When TiTaGe2 [P4mm] is calculated with DFT-PBEsol (remark: without LO-TO splitting), the highest Γ-point phonon frequency is 318 cm-1.
When tetragonal Al2CaSe4 [#82] is calculated with PET-OMAD-S (machine-learned potential), the minimum optical phonon frequency ω_min at the Γ point (imaginary modes negative) is 76.74 cm-1.
We ran DFT (r2SCAN) on LaIr2 [Fd-3m] and found that its calculated electronic band gap is 0.00 eV. Experiment gives it a band gap of 0 eV (a metal, no gap).
When rhombohedral LuTlS2 [#166] is calculated with rev-vdW-DF2, the atomic volume is 24.9 Å³ per atom.